Computed values

| Compound | Functional | Remark | Result |
|---|---|---|---|
| aluminum(111) deposited on tin dioxide (110) (rutile structure) | r²SCAN+rVV10 | this method failed its lab check | work of separation 1.86 J/m²; work of adhesion (at most twice the metal's surface energy) 1.86 J/m²; contact angle 36 degrees |
| Im-3m Na(110) on P4132 Ta3Al2C(110) | r²SCAN+rVV10 | - | work of separation 1.29 J/m²; shortest distance across 2.76 Å; contact potential -1.33 eV |
| Pd3S(110)/TaNi2(001) stack | r²SCAN+rVV10 | - | work of separation 4.01 J/m²; shortest distance across 2.25 Å; contact potential -0.01 eV |
| yttrium fluoride (010)/BaHfN2(001) stack | r²SCAN+rVV10 | - | work of separation 0.39 J/m²; shortest distance across 2.80 Å; interface dipole 0.27 eV |
| ruthenium dioxide (100)/Bi4Te3(10-14) stack | r²SCAN+rVV10 | this method failed a lab check: work of separation | work of separation 1.17 J/m² |
| hexagonal cadmium selenide (10-10)/magnesium antimonide (10-11) stack | r²SCAN+rVV10 | - | work of separation 0.57 J/m²; shortest distance across 2.55 Å; interface dipole 1.23 eV |
| aluminum nitride (11-20)/cesium zirconium chloride (100) stack | r²SCAN+rVV10 | - | work of separation 0.27 J/m²; shortest distance across 2.46 Å; interface dipole 1.54 eV |
| lanthanum copper oxysulfide (001)/InGa3N4(010) [wurtzite (11-20)] stack | r²SCAN+rVV10 | - | work of separation 2.03 J/m²; shortest distance across 1.92 Å; interface dipole 0.00 eV |